First-principles data

Compound; Symmetry; System; Functional; Remark; Result
MgCd2HgSe4; I-42m, #121; -1.2% (001) biaxial strain; DFT-r2SCAN; -; "energy relative to the unstrained cell 1.099 meV/atom; mean in-plane stress, positive in tension -0.525 GPa"
akimotoite (magnesium metasilicate); R-3, #148; -1.5% [1-100] uniaxial strain; DFT-PBEsol; -; "energy relative to the unstrained cell 2.297 meV/atom; uniaxial stress, positive in tension -5.579 GPa"
Si2N2O; Cmc21; -0.8% biaxial strain in the (100) plane; DFT-r2SCAN; -; "energy relative to the unstrained cell 1.400 meV/atom; mean in-plane stress, positive in tension -2.364 GPa"
Zn2SnSiN4; I-4, #82; +1% (001) biaxial strain; DFT-r2SCAN; -; "energy relative to the unstrained cell 1.594 meV/atom; mean in-plane stress, positive in tension 2.144 GPa"
Mg2Zn3STe4; R3m, #160; +1% (11-20) biaxial strain; DFT-r2SCAN; -; "energy relative to the unstrained cell 1.605 meV/atom; mean in-plane stress, positive in tension 0.900 GPa"
YScIn2N4; I-4m2; +3% biaxial strain in the (001) plane; DFT-PBEsol; -; "energy relative to the unstrained cell 17.36 meV/atom; mean in-plane stress, positive in tension 6.861 GPa"
monoclinic arsenic(III) selenide; -; -1% [001] uniaxial strain; DFT (LDA); doubtful: it relaxed to a cell whose proportions differ from the given one's by over 8%; "energy relative to the unstrained cell 0.680 meV/atom; uniaxial stress, positive in tension -0.920 GPa"
gallium monosulfide; R3m, #160; +3% (0001) biaxial strain; r2SCAN+D4; -; "energy relative to the unstrained cell 16.30 meV/atom; mean in-plane stress, positive in tension 3.965 GPa"
InAlGa2TeSe3; Cm, #8; +1.6% biaxial (100) strain at constant perpendicular cell length; rVV10; -; "energy relative to the unstrained cell 3.913 meV/atom; mean in-plane stress, positive in tension 1.320 GPa"
RbPtO6I; P312, #149; -0.8% (11-20) biaxial strain; DFT-r2SCAN; -; "energy relative to the unstrained cell 0.637 meV/atom; mean in-plane stress, positive in tension -0.772 GPa"
RbPBr6; C2/m, #12; -1.5% (001) biaxial strain; DFT-PBEsol; -; "energy relative to the unstrained cell 0.623 meV/atom; mean in-plane stress, positive in tension -0.173 GPa"
beta-trisilicon tetranitride; -; +0.5% (0001) biaxial strain; DFT-r2SCAN; -; "energy relative to the unstrained cell 0.952 meV/atom; mean in-plane stress, positive in tension 2.920 GPa"